First-principles data

CuInP$_{2}$S$_{6}$ single layer adopting the CuInP$_{2}$S$_{6}$-type lattice, relaxed from a polar start, dipole pointing up; PBEsol in Quantum ESPRESSO on VASP's geometries (remark: not checked against measurements; another form is lower than the polar one); 2D polarization P$_{z}$ (+z upward, normal to the layers) 3.660 pC/m
single-layer In$_{2}$S$_{3}$ with an α-In$_{2}$Se$_{3}$-type structure, ε$_{xx}$ = ε$_{yy}$ = +4%, geometry optimized from a polar structure, bottom metal CN = 4, top metal CN = 6; HSE06 on r2SCAN+rVV10 geometries (remark: not checked against measurements); 2D polarization P$_{z}$ (+z upward, normal to the layers) -14.16 pC/m; vacuum-to-vacuum electrostatic potential step (top minus bottom) -1.600 V
single-layer Ga$_{2}$Se$_{3}$ with an α-In$_{2}$Se$_{3}$-type structure, ε$_{xx}$ = ε$_{yy}$ = +2%, geometry optimized from a polar structure, bottom metal CN = 4, top metal CN = 6; HSE06 on r2SCAN+rVV10 geometries (remark: not checked against measurements; another form is lower than the polar one); 2D polarization P$_{z}$ (+z upward, normal to the layers) -11.23 pC/m; vacuum-to-vacuum electrostatic potential step (top minus bottom) -1.268 V
an α-In2Se3-type monolayer of Ga2S3, at -1% biaxial strain, relaxed from a polar start, fourfold metal below and sixfold above; HSE06 on r2SCAN+rVV10 geometries (remark: not checked against measurements); 2D polarization P$_{z}$ (+z upward, normal to the layers) -15.00 pC/m; vacuum-to-vacuum electrostatic potential step (top minus bottom) -1.694 V